r2SCAN meta-GGA run on AgIn12V3O28 (space group P1) finished: bulk modulus = 156 GPa
r²SCAN+rVV10 run on HfZr2Ge2 (space group P4/mbm) finished: bulk modulus = 137 GPa
r2SCAN meta-GGA run on K3PS4 (space group Pnma) finished: bulk modulus = 19 GPa
r2SCAN meta-GGA run on Mg17HgAl11 (space group Cm) finished: bulk modulus = 54 GPa
r2SCAN meta-GGA run on wurtzite-derived Mg2PN3 finished: bulk modulus = 162 GPa
DFT (PBEsol) run on defect pyrochlore CsW2O6 finished: bulk modulus = 131 GPa
r2SCAN meta-GGA run on Mn3CoB4 (space group Pm) finished: bulk modulus = 260 GPa
r2SCAN meta-GGA run on DyPdIn5 (space group P4/mmm) finished: bulk modulus = 72 GPa
r2SCAN meta-GGA run on Cu2HgGeSe2S2 (space group C2) finished: bulk modulus = 69 GPa
r²SCAN+rVV10 run on Na2MgBr4 (space group Cmmm) finished: bulk modulus = 19 GPa
r²SCAN+rVV10 run on Sn2OF2 (space group C2/m) finished: bulk modulus = 26 GPa
r2SCAN meta-GGA run on CuCd2AlTe4 (space group I-42m) finished: bulk modulus = 47 GPa
r2SCAN meta-GGA run on HfPdCuIn (space group F-43m) finished: bulk modulus = 148 GPa
r2SCAN meta-GGA run on Er5NiPb3 (space group P63/mcm) finished: bulk modulus = 66 GPa
r²SCAN+rVV10 run on LaAuTl2 (space group I4/mmm) finished: bulk modulus = 62 GPa
r²SCAN+U run on triclinic NiV2O6 finished: bulk modulus = 108 GPa